| Crystal | Symmetry | Case | Method | Result |
|---|---|---|---|---|
| CaLaRhPt | Amm2 | - | PBEsol | D_calc 8.804 g cm⁻³; nearest-neighbor distance averaged over all atoms 2.845 Å; a 4.183 Å; unit cell dimension b 3.941 Å; lattice constant c 10.91 Å; mean Pt-site bond distance (CN = 2) 2.743 Å |
| RuCu4Al5 | P4/m | - | r²SCAN | formation enthalpy -0.4 eV/atom |
| Ga3GeCN3 | Pm | at 1.5 GPa | r2SCAN+D3(BJ)-ATM | lowest q = 0 optical phonon frequency ν_opt (minus sign if imaginary) 142.8 cm⁻¹; mean electronic dielectric constant ε_∞ 5.859; polarization-averaged long-wavelength refractive index 2.420 |
| Ag2SiTe3 | Cmc21 | - | PBEsol | CBM effective mass 0.07 m0 |